DFT results

W2GaC (P63/mmc, no. 194)
functional: PBEsol
remark: without LO-TO splitting
top zone-centre optical mode: 645 cm^-1

GaAl2B2P5 (R3m, no. 160), using the GaAl2B2As5 cell parameters
functional: PBEsol
remark: without LO-TO splitting
top zone-centre optical mode: 681 cm^-1

NOClF4 (I4cm), at 1.5 GPa
functional: PET-OMAD-S+D3(BJ) (machine-learned potential)
remark: without LO-TO splitting
top zone-centre optical mode: 2223 cm^-1

SbFeO3 (Pm)
functional: PBEsol
remark: not the ground state; without LO-TO splitting
top zone-centre optical mode: 631 cm^-1

AlB5P5As (Pm, no. 6), +1% uniaxial strain parallel to [010]
functional: r²SCAN
remark: without LO-TO splitting
top zone-centre optical mode: 762 cm^-1

CaCd2ZnSe4 (R3m, no. 160)
functional: r²SCAN
remark: without LO-TO splitting
top zone-centre optical mode: 257 cm^-1

RhPt2Zn (Cmmm, no. 65), (001) biaxial strain, ε_∥ = -4.5%, ε_⊥ = 0
functional: PET-OMat-S (machine-learned potential)
remark: without LO-TO splitting
top zone-centre optical mode: 278 cm^-1

HfPt2Ga (P63/mmc)
functional: PET-MAD-S 1.6 (machine-learned potential)
remark: without LO-TO splitting
top zone-centre optical mode: 216 cm^-1